First-principles data

Compound & Case & Method & Remark & Result \\
\hline
isolated neutral Pt–Pt diatomic system & lowest-energy electronic solution found, vs. two non-interacting atoms & scalar-relativistic ωB97M-V & not checked against measurements; lacks spin-orbit coupling, which matters here & interaction energy (1.2 Å apart) 127.3 eV; interaction energy (1.3 Å apart) 80.75 eV; interaction energy (1.4 Å apart) 49.95 eV; interaction energy (1.5 Å apart) 30.32 eV; interaction energy (1.6 Å apart) 17.78 eV; interaction energy (1.8 Å apart) 4.564 eV \\
an isolated pair of neutral Tl and Bi atoms & lowest electronic state found, relative to the separate atoms & scalar-relativistic PBE0 & not checked against measurements; lacks spin-orbit coupling, which matters here & interaction energy (2 Å apart) 5.222 eV; interaction energy (2.2 Å apart) 1.626 eV; interaction energy (2.4 Å apart) -0.236 eV; interaction energy (2.6 Å apart) -1.008 eV \\
an isolated pair of neutral Ca and Cs atoms & lowest electronic state found, relative to the separate atoms & scalar-relativistic Hartree-Fock & not checked against measurements & interaction energy (0.25 Å apart) 11162.4 eV; interaction energy (0.3 Å apart) 7211.0 eV; interaction energy (0.35 Å apart) 4877.5 eV; interaction energy (0.4 Å apart) 3442.5 eV; interaction energy (0.45 Å apart) 2515.8 eV; interaction energy (0.5 Å apart) 1880.4 eV \\
an isolated pair of neutral Ge and Hf atoms & lowest electronic state found, relative to the separate atoms & scalar-relativistic r²SCAN & not checked against measurements; lacks spin-orbit coupling, which matters here & interaction energy (1 Å apart) 174.3 eV; interaction energy (1.1 Å apart) 110.1 eV; interaction energy (1.2 Å apart) 69.82 eV; interaction energy (1.3 Å apart) 44.41 eV; interaction energy (1.4 Å apart) 28.21 eV; interaction energy (1.5 Å apart) 17.64 eV \\